According to GGA-PBE, Au substituting for Ru (next to 12 Ru) in Ru3Rh (space group P-6m2) (under -0.5% of biaxial strain in the (0001) plane, 16.7% Au) has a D(E) averaged from about 0.4 eV below to about 0.4 eV above EF of 1.095 states/eV per atom. At the BLYP level, Ru(i)^{0} in LaRu4P12 (space group Im-3, cubic) (supercell size: 34 atoms) shows a D(E) averaged from about 0.4 eV below to about 0.4 eV above EF of 0.183 states/eV per atom. According to GGA-PBE, P(N) in rock-salt ZrN (doped with 6.25% phosphorus) has a D(E) averaged from about 0.4 eV below to about 0.4 eV above EF of 0.331 states/eV per atom. At the GGA-PBEsol level, Va(V)^{0} in VZn3 (space group Pm-3m, cubic) (supercell size: 32 atoms) shows a D(E) averaged from about 0.4 eV below to about 0.4 eV above EF of 0.591 states/eV per atom.